Calculated properties

Within DFT (r2SCAN), Sn-doped Rh Σ5 (310)[001] symmetric tilt grain boundary (fcc) (substituting on the most open Rh site, one solute atom per 0.91 nm²) (remark: this method missed its lab check) is found to have a dopant or impurity segregation energy, bulk Rh substitutional site as zero (negative if trapped) of -0.52 eV.

Within DFT (PBEsol), grain-boundary C in fcc Cu (Σ13 symmetric tilt, plane (320), axis [001]) (1.45 solute atoms per nm²) (remark: the same calculation in r2SCAN missed its lab check) is found to have a solute segregation energy from its most stable site in bulk Cu to the most favourable segregation site (negative for exothermic segregation) of -0.71 eV.

A fluorine–fluorine defect pair (F_C–F_i) in 4H-CSi (space group P63mc) (in its lowest form at each charge) was studied in DD-r²SCAN (remark: not checked against measurements), where its E(2+/+) - E_VBM equals 2.39 eV, its rate of change with pressure of ET − EV for the (+2/+1) level equals 5 meV/GPa and its pressure coefficient of the depth of the (+2/+1) charge transition level below the conduction band edge equals -2 meV/GPa.

a wurtzite AlN(0001) capacitor with short-circuited W(110) electrodes (6 cation planes thick, bcc W strained to fit the film, abrupt single-domain model) was studied in LDA on r²SCAN+rVV10 geometries (remark: the same calculation in HSE06 missed its lab check; the film is so thin that its interfaces distort its middle), where its φBn at the interface where P points from the electrode into the film equals 1.75 eV, its n-type Schottky barrier with polarisation pointing towards the interface equals 2.57 eV, its hole Schottky barrier height with polarization pointing away from the interface equals 2.60 eV and its EF − EV at the interface that the polarisation points towards equals 1.78 eV.

Within transition-state theory on r²SCAN+rVV10, the reaction Si-H* + SiH3Cl → Si-Cl* + SiH4 on Si(110) covered by a monolayer of hydrogen (one atom bound to each uppermost Si) (1.25 nm² cell, gas at 10 Pa) (remark: this method missed its lab check on sticking probabilities) is found to have an Arrhenius activation energy of the reaction from the adsorbed state at 250 °C of 1.85 eV, a log10 of the forward prefactor in s⁻¹ at 250 °C, with the adsorbed state as the initial state of 11.4, a log k (base 10, k in s⁻¹) for the surface reaction from the adsorbed state at 250 °C of -6.4, a log10 of the reverse rate constant in s⁻¹ at 250 °C of -7.4 and a log10 of the reaction probability at 250 °C of -20.2.

the gas-phase ion-pair formation e⁻ + BFCl → BCl⁺ + F⁻ + e⁻ was studied in ωB97M-V//ωB97X-D3(BJ) (remark: not checked against measurements), where its thermodynamic threshold (T = 0 K) equals 11.90 eV.

Within HSE06 at r²SCAN's lattice, a carbon–germanium defect pair (CSi–GeSi) in β-N4Si3 (charge 0, Cs symmetry, local vibrational mode: the 2nd highest of 4, in a phonon gap) (remark: its lab check passed, but had no case like this) is found to have a vibrational frequency in the harmonic approximation of 829 cm⁻¹.

Within transition-state theory on optB88-vdW//r²SCAN+rVV10, the reaction [C5H14NSi]* + SiH2(NEt2)2 → NEt2* + [C5H14NSi]SiH2(NEt2)* (SiH2(NEt2)2 = bis(diethylamino)silane) at a full inhibitor layer of (dimethylamino)trimethylsilane (bound by SiMe3(NMe2) → SiC5H14N* + ½ H2; 1.9 per nm²) on bare Ru(0001) surface (1.57 nm² cell, gas at 10 Pa) (remark: not checked against measurements; from a constrained structure, not a true saddle; the final products' energy is unknown; with estimated vibrations) is found to have a log10 of the net turnover frequency in s⁻¹ at 150 °C, neglecting competing reactions of -35.1, a log10 of the net turnover frequency in s⁻¹ at 250 °C, neglecting competing reactions of -29.1 and a log10 of the net turnover frequency in s⁻¹ at 350 °C, neglecting competing reactions of -24.9.

Within a collision-limit estimate on CCSD(T)//PBE0-D3(BJ) with Lindemann falloff, the gas-phase reaction Ru(C6H6)(tmm) → Ru(tmm) + C6H6 (tmm: trimethylenemethane) (remark: not checked against measurements) is found to have a log10 of the upper limit to the rate constant in s⁻¹ at 300 °C in 100 Pa of N2 of -10.0.

A Zn atom (bonded to 5 O; 2.91 Å from the defect) at interstitial H (charge -1; as a hydroxyl; nearest metals Ga at 2.7 Å, In at 2.8 Å, In at 2.8 Å, Zn at 2.9 Å and In at 2.9 Å) in non-crystalline InGaZnO4 was studied in LAK on r²SCAN geometries (remark: such values missed their lab check; a learned potential made the glass; it may ionize in a larger cell; metals trap two of the electrons, and in HSE06 such forms are almost never as stable as charge +1), where its ⁶⁷Zn quadrupolar coupling constant C_Q equals -24.6 MHz.

Within r²SCAN on r²SCAN+rVV10 geometries, a Cl atom (bonded to 3 F, and to O of the surface) of intact adsorbed ClF3 on amorphous HfO2 with a surface OH density of 6.7 nm⁻² (coverage 0.84 per nm²) (remark: one small patch, and a learned potential made the glass; at best metastable, as a reacted form is lower; less sure, as electrons probably drifted into a level that the hole pulls down) is found to have a Bader charge of Cl with the core hole (hole charge included) of 1.10 e and a ΔN_Bader of the adsorbate (core-hole state minus ground state, overestimates charge transfer) of 0.55.

the gas-phase dissociation GaH3(NHMe2) → GaH3 + HNMe2 was studied in PBE0-D3(BJ)//ωB97X-D3(BJ) (remark: not checked against measurements), where its bond dissociation energy (BDE) at 0 K equals 1.05 eV.

an extra Mg atom in amorphous SiO2 of ordinary density, built by bond switching (charge +2, mean over cells' lowest sites) was studied in DFT (r2SCAN) (remark: the glass is a bond-switching model), where its Bader charge of Mg equals 1.79 e and its total spin magnetic moment equals 0 μB.

SiHCl3 adsorbed on dried amorphous SiO2, with strained, exposed Si and 1.4 free OH per nm² (coverage 0.69 per nm², intact) was studied in rev-vdW-DF2//r²SCAN+rVV10 (remark: the same calculation in r2SCAN+rVV10 missed its lab check; one small patch, and a learned potential made the glass; the surface is metastable, as it has a lower form; at best metastable, as a reacted form is lower in r2SCAN+rVV10), where its adsorption energy (negative if bound) equals -0.50 eV.

CH2CHNH2 adsorbed on the Al/Ni-terminated NiAl(110) surface was studied in r²SCAN+rVV10//rev-vdW-DF2 (remark: the same calculation in rev-vdW-DF2 missed its lab check), where its adsorption energy E_ads (negative = bound) equals -1.10 eV and its E_f [CH4(g)/NH3(g)/H2(g) reference] equals 2.04 eV.

Within optB88-vdW//rev-vdW-DF2, H loss from Ti(CH3)* to give Ti(CH2)* and H* on the Si-terminated (210) facet of TiSi (axis convention b < c < a) (remark: this method puts whole depositions too far uphill) is found to have an energy of reaction with all species adsorbed separately of 0.41 eV.

Al-doped monoclinic ZrO2 (P21/c) with Al on 6.25% of cation sites and charge-compensating vacancies on 1.56% of O sites (clamped to the polar phase's (001) plane at 0% biaxial strain, in its own lowest orientation, one quasi-random Zr30Al2O63 cell) was studied in DFT (LDA) (remark: not checked against measurements), where its shortest axis of the pseudocubic unit cell equals 5.000 angstrom, its intermediate-length cell edge in the pseudocubic setting equals 5.190 angstrom and its length of the longest pseudocubic cell edge equals 5.233 angstrom.

Within transition-state theory on RPBE with PBEsol's prefactor, a single Ru adatom on the Ta(110) surface whose outermost layer is one-quarter Cr (remark: not checked against measurements; the added element's arrangement is assumed; the prefactor is assumed, and may be tenfold off) is found to have a single-path rate of place exchange between adatom and surface atom at 25 °C of 3.8e-06 s⁻¹, a single-path rate of place exchange between adatom and surface atom at 100 °C of 0.014 s⁻¹, a single-path rate of place exchange between adatom and surface atom at 250 °C of 160 s⁻¹ and a single-path rate of place exchange between adatom and surface atom at 400 °C of 28000 s⁻¹.

A nitrogen dopant on an oxygen site (NO) in theta-Al2O3 (charge 0, spin 1/2, on the O site with 3 Al at a mean 1.79 Å, about Cs symmetry, nucleus: Al with 3 O at 1.75 to 1.79 Å and 1 N at 1.82 Å, 1.82 Å from the atom with the most spin, mean of 2 alike) was studied in r²SCAN on HSE06 geometries, where its aluminum-27 nuclear quadrupole coupling eQV_zz/h equals 5.59 MHz and its Voronoi spin population of the atom equals 0.002 electrons.

Within r²SCAN+rVV10, the (11-20)-plane 180° domain wall of wz-BN (the armchair inversion boundary, at +2% biaxial strain across the polar axis) (remark: not checked against measurements) is found to have a domain wall energy density of 870.3 mJ/m², a barrier to domain-wall propagation by one step, whole wall moving together of 943.6 mJ/m², an activationless field for motion of the whole domain wall at 0 K of 68 MV/cm and a difference in polarization between the domains on either side of the wall of 414.2 μC/cm2.

H atom elimination from GeHFCl2 upon gas-phase electron capture to leave the GeFCl2⁻ anion was studied in PBE0-D3(BJ)//ωB97X-D3(BJ) (remark: not checked against measurements), where its thermodynamic threshold (T = 0 K) equals -0.47 eV.

the reactant complex of the gas-phase ligand exchange HfF4 + SiH3N(CH3)2 → Hf(N(CH3)2)F3 + SiH3F (singlet) was studied in PW6B95-D3(BJ)//ωB97X-D3(BJ) (remark: not checked against measurements), where its 298 K enthalpy referenced to the isolated reactants equals -88.4 kJ/mol.

Within ωB97X-D3(BJ), gaseous SnCl3 (name: tin trichloride) is found to have a harmonic wave number ν̃ of vibration 1 of 6 in order of increasing energy of 100 cm⁻¹, a harmonic wave number ν̃ of vibration 2 of 6 in order of increasing energy of 101 cm⁻¹, a harmonic wave number ν̃ of vibration 3 of 6 in order of increasing energy of 125 cm⁻¹, a harmonic wave number ν̃ of vibration 4 of 6 in order of increasing energy of 366 cm⁻¹, a harmonic wave number ν̃ of vibration 5 of 6 in order of increasing energy of 386 cm⁻¹ and a harmonic wave number ν̃ of vibration 6 of 6 in order of increasing energy of 386 cm⁻¹.

layered hexagonal phase of Al0.75Sc0.25N with an yttrium cation fraction of 8.33%, constrained to stay flat (clamped to the wurtzite phase's (0001) plane at +2% biaxial strain, one quasi-random Al32Sc12Y4N48 cell) was studied in DFT (r2SCAN) (remark: not checked against measurements), where its lattice parameter a equals 3.353 angstrom and its cell parameter c equals 4.485 angstrom.